Computed values

When NbP [I4₁md, No. 109] is calculated with DFT-PBEsol, the formation energy is -1.10 eV per atom.

We ran r2SCAN+D3(BJ) on TiRu₃O₈ [P2/m, No. 10] (remark: doubtful: it includes the strain energy of another functional's geometry) and found that its formation energy is -1.68 eV per atom.

We ran PBE+U on Cs₃K₃MnO₄ [P6₃mc, No. 186] and found that its formation energy is -1.40 eV per atom.

We ran PBE+D3 on InGaSb₂ [P3m1, No. 156] (remark: doubtful: it includes the strain energy of another functional's geometry) and found that its formation energy is -0.11 eV per atom.

We ran MACE-MPA-0 (machine-learned potential) on RuCo₂NiSi₈ [P2/m, No. 10] and found that its formation energy is -0.41 eV per atom.

We ran SevenNet-0 (machine-learned potential) on CoSb3 [Im-3] and found that its formation energy is -0.18 eV per atom. In experiments on it, the formation enthalpy is -16 kcal/mol (single crystal, 298 K).

When InGaN₂ [P3m1, No. 156] (P3m1 configuration, 38% heteroatomic pairs) is calculated with BLYP (remark: doubtful: it includes the strain energy of another functional's geometry), the formation energy is -0.13 eV per atom.

When Hg2AsI [R3m] is calculated with DFT (LDA), the formation energy is -0.16 eV per atom.

We ran revPBE on InGa₂AlO₆ [Cm, No. 8] (remark: doubtful: it includes the strain energy of another functional's geometry) and found that its formation energy is -1.87 eV per atom.

When Cu₂AlN₂I [I4̄m2, No. 119] is calculated with DFT-PBEsol, the formation energy is -0.07 eV per atom.

When InSbOF5 [C2/m] is calculated with SevenNet-0 (machine-learned potential), the formation energy is -2.12 eV per atom.

We ran SevenNet-0 (machine-learned potential) on CuZn2CdO4 [Pm] and found that its formation energy is -1.06 eV per atom.

We ran PBE+D3(BJ) on MgSn₅O₆ [P4mm, No. 99] and found that its formation energy is -1.51 eV per atom.

We ran DFT-PBEsol on InAlO₃ [I4/mcm, No. 140] and found that its formation energy is -2.23 eV per atom.

We ran DFT-PBE on GeZrS₃O [Amm2, No. 38] and found that its formation energy is -1.00 eV per atom.

We ran DFT-PBEsol on Ba₄CaO₅ [I4/mmm, No. 139] (remark: doubtful: it includes the strain energy of another functional's geometry) and found that its formation energy is -2.60 eV per atom.